According to r²SCAN, PtNp [Cmcm] (remark: metallic, and in good metals electrons carry most of the heat) has a bulk-to-shear modulus ratio of 3.59, a speed of sound (longitudinal) of 3.06 km/s, a vt of 1.38 km/s, a Debye sound velocity vD of 1.56 km/s, a θD of 162 K and a lower limit of lattice thermal conductivity of 0.40 W/mK.
At the r²SCAN level, Ga3Ba5 [I4/mcm] shows a mean atoms-in-molecules (AIM) charge on Ba of 0.98 e and a mean atoms-in-molecules (AIM) charge on Ga of -1.63 e.